B on Si's site next to interstitial H in diamond cubic Si [Fd-3m] (charge 0, C3v symmetry, local vibrational mode: the 2nd highest of 3, 2-fold degenerate) was studied in r²SCAN, where its isotopic shift Δν in the harmonic approximation (¹⁰B relative to ¹¹B at the B atom of the defect) equals 25.2 cm⁻¹.
Within r²SCAN, a C-on-Si antisite (C_Si) in 4H-SiC (4H polytype, charge 0, C3v symmetry, local vibrational mode: the 3rd highest of 3, mainly a stretch of C-C, in a phonon gap) (remark: its lab check passed, but had no case like this) is found to have a harmonic isotope shift ν(¹³C) − ν(¹²C) for substitution of the defect C atom of -2.8 cm⁻¹ and a ¹²C→¹³C isotope shift of the harmonic frequency for one C atom 1.69 Å from the defect's C of -13.8 cm⁻¹.
Within r²SCAN, Al on Si's site next to Si on N's site in beta-Si3N4 [P63/m] (charge +2, C1 symmetry, local vibrational mode: the highest of 3, mostly of atoms other than the defect's Al, in a phonon gap) (remark: its lab check passed, but had no case like this) is found to have a ν_harm(¹⁵N) − ν_harm(¹⁴N) for substitution of one N at a distance of 2.06 Å from the defect Al of -12.6 cm⁻¹.
A pair made of the H interstitial and an O interstitial (H_i–O_i) in corundum (Al2O3) (charge -1, C1 symmetry, local vibrational mode: the 2nd highest of 5, a bend or wag of H across its bond to O) was studied in r²SCAN, where its harmonic wavenumber shift Δν for ¹⁸O-for-¹⁶O substitution at one oxygen atom 0.99 Å from the defect's hydrogen equals -2.4 cm⁻¹.
A pair made of a N atom occupying an O lattice site and the H interstitial (N_O–H_i) in o-HfO2 [Pca2_1, orthorhombic] (charge 0, at a 3-fold site of O, C1 symmetry, local vibrational mode: the 2nd highest of 3, a bend or wag of H across its bond to N) was studied in r²SCAN, where its Δω_harm (¹⁴N → ¹⁵N at the defect N) equals -3.0 cm⁻¹.